Simulation summary

crystal, space group, experiment, theory, result
Ca₂BiO₂(AsO₄), Cmc2₁, -, r²SCAN, density 5.20 g/cm³; energy above competing phases -28 meV/atom; cohesive energy 4.94 eV/atom
Sc₂CdO, R3̄m, -, r²SCAN, energy of the cheapest swap of two unlike atoms 1.81 eV
Ho2Ni2In, P4/mbm, -, r²SCAN, volume 19 Å³/atom
zinc-blende BeSe, F4̄3m, "smallest direct gap 5.5 eV (zincblende, direct gap at zone centre), band gap 4.3 eV (adamantine, 300 K), density 4.315 g/cm³ (sphalerite)", HSE, computed least direct gap 5.43 eV; computed band gap with spin-orbit coupling 3.32 eV; density 4.28 g/cm³; energy above competing phases -939 meV/atom